formula & symmetry & system & method & calculated E$_g$ [eV] & expt. \\
\hline
Ba2H3I & P-3m1 & (11-20) surface, 4.4 Å film & HLE16 & 3.7 & - \\
Nb$_2$O$_5$ & Pmmn, #59 & - & HSE06+D3 & 3.8 & Nb2O5 (U3O8 type): band gap 3.3 eV \\
Sn$_2$Se$_3$ & R-3m, #166 & nanosheet, 1 ML & LDA & 0.0 & - \\
La$_4$Ti$_2$Zn$_2$BiAs$_3$O$_4$ & Fmm2, #42 & - & HSE06 & 0.0 & - \\